At the r2SCAN+rVV10 level, C30H18N4 (P-1) shows an effective mass of electrons of 3.80 m₀. At the r2SCAN meta-GGA level, LiHF2 (R-3m) shows an effective mass of electrons of 0.75 m₀. According to r2SCAN+rVV10, Cs3NbBr7 (Cm) has an effective mass of electrons of 6.60 m₀. According to r2SCAN meta-GGA, Ca2AcBiO6 (R3) has an effective mass of electrons of 0.72 m₀. According to r2SCAN+U, LiV(PO4)F (P-1) has an effective mass of electrons of 6.30 m₀. According to r2SCAN meta-GGA, KBS4O12Cl4 (Cc) has an effective mass of electrons of 2.80 m₀. At the r2SCAN meta-GGA level, PdGaRhO6 (P42nm) shows an effective mass of electrons of 4.50 m₀. According to r2SCAN+rVV10, Ba2Ag2AsP (P-6m2) has an effective mass of electrons of 0.55 m₀. At the r2SCAN+U+rVV10 level, Tl4VBr7 (C2/m) shows an effective mass of electrons of 26.00 m₀. At the r2SCAN meta-GGA level, RaTc2O8 (C2/m) shows an effective mass of electrons of 4.10 m₀. At the r2SCAN+U+rVV10 level, Rb3HgMn2Cl9 (P-3m1) shows an effective mass of electrons of 0.39 m₀. At the r2SCAN+U level, Sr2NiMoO6 (I4/m) shows an effective mass of electrons of 3.00 m₀. At the r2SCAN meta-GGA level, HoHP4O12 (P21/c) shows an effective mass of electrons of 0.55 m₀. At the r2SCAN meta-GGA level, Li5PuO5 (C2/m) shows an effective mass of electrons of 43.00 m₀. At the r2SCAN+rVV10 level, PuO2(SeO3) (P21/m) shows an effective mass of electrons of 22.00 m₀. At the r2SCAN meta-GGA level, BaBiSbO6 (P-31c) shows an effective mass of electrons of 0.56 m₀. At the r2SCAN meta-GGA level, Be2GeSiN4 (I-4) shows an effective mass of electrons of 0.39 m₀. According to r2SCAN+rVV10, C34H20CaO8 (P-1) has an effective mass of electrons of 11.00 m₀. At the r2SCAN+rVV10 level, Tl2MnGeSe4 (I-42m) shows an effective mass of electrons of 0.42 m₀. At the r2SCAN+rVV10 level, C3H9AlO9 (R-3) shows an effective mass of electrons of 5.70 m₀. According to r2SCAN+rVV10, Cs4PCl (R-3m) has an effective mass of electrons of 0.27 m₀. According to r2SCAN+U+rVV10, Fr2NaMoI6 (Fm-3m) has an effective mass of electrons of 0.65 m₀. According to r2SCAN meta-GGA, Y7ScO12 (C2/c) has an effective mass of electrons of 0.67 m₀. According to r2SCAN meta-GGA, Cs2ScF5 (P4/mmm) has an effective mass of electrons of 4.40 m₀.